Calculated properties

1. gaseous Nb(NEt2)3, name: tris(diethylamido)niobium: binary-encounter-Bethe (BEB) theory on G0W0 levels//ωB97X-D3(BJ) (remark: not checked against measurements) maximum total EI cross section 52.0 Å², electron ionization (EI) cross-section peak energy 70 eV
2. gaseous ScCl2(OMe), name: dichloro(methoxo)scandium: binary-encounter-Bethe (BEB) theory on G0W0 levels//ωB97X-D3(BJ) (remark: not checked against measurements) maximum total EI cross section 15.2 Å², electron ionization (EI) cross-section peak energy 74 eV
3. gaseous GaCl(NEt2), name: chloro(diethylamido)gallium: binary-encounter-Bethe (BEB) theory on G0W0 levels//ωB97X-D3(BJ) (remark: this method missed its lab check) maximum total EI cross section 20.8 Å²
4. gaseous Lu(OH)3, name: trihydroxolutetium: binary-encounter-Bethe (BEB) theory on G0W0 levels//ωB97X-D3(BJ) (remark: not checked against measurements) maximum total EI cross section 10.2 Å², electron ionization (EI) cross-section peak energy 102 eV
5. gaseous WO3, name: tungsten trioxide: binary-encounter-Bethe (BEB) theory on G0W0 levels//ωB97X-D3(BJ) (remark: not checked against measurements) maximum total EI cross section 9.43 Å², electron ionization (EI) cross-section peak energy 90 eV
6. gaseous SbCl5, name: antimony pentachloride: binary-encounter-Bethe (BEB) theory on Hartree-Fock orbitals with an ωB97M-V threshold (remark: this method missed its lab check) maximum total EI cross section 18.1 Å²
7. gaseous ScOBr, name: bromooxoscandium: binary-encounter-Bethe (BEB) theory on G0W0 levels//ωB97X-D3(BJ) (remark: not checked against measurements) maximum total EI cross section 10.3 Å², electron ionization (EI) cross-section peak energy 70 eV
8. gaseous NbF4Cl, name: chlorotetrafluoroniobium: binary-encounter-Bethe (BEB) theory on G0W0 levels//ωB97X-D3(BJ) (remark: not checked against measurements) maximum total EI cross section 11.4 Å², electron ionization (EI) cross-section peak energy 102 eV
9. gaseous IrCl2(OH), name: dichloro(hydroxo)iridium: binary-encounter-Bethe (BEB) theory on G0W0 levels//ωB97X-D3(BJ) (remark: not checked against measurements; a ground state's spin is unsure) maximum total EI cross section 15.3 Å², electron ionization (EI) cross-section peak energy 74 eV
10. gaseous SiH2(SH), name: dihydrido(sulfanyl)silicon: binary-encounter-Bethe (BEB) theory on Hartree-Fock orbitals with an ωB97M-V threshold (remark: this method missed its lab check) maximum total EI cross section 8.32 Å²
11. gaseous Pt(MeCp)Me2(NH2), name: amidodimethyl(methylcyclopentadienyl)platinum: binary-encounter-Bethe (BEB) theory on G0W0 levels//ωB97X-D3(BJ) (remark: not checked against measurements) maximum total EI cross section 32.7 Å², electron ionization (EI) cross-section peak energy 72 eV
12. gaseous SnMe3(NHtBu), name: (tert-butylamido)trimethyltin: binary-encounter-Bethe (BEB) theory on G0W0 levels//ωB97X-D3(BJ) (remark: this method missed its lab check) maximum total EI cross section 28.7 Å²